Formula & Space group & Theory & Formation enthalpy [eV/atom] \\
\hline
Rb2RuO2Cl4 & I4/mmm & AM05 & -1.4 \\
Zn4SSe2Te & P3m1 & DFT-r2SCAN & -0.8 \\
In$_2$H$_2$O$_2$SeS & Pm & DFT-r2SCAN & -1.1 \\
AuCuHgSiS$_4$ & I$\bar{4}$ & r2SCAN+SOC & -0.4 \\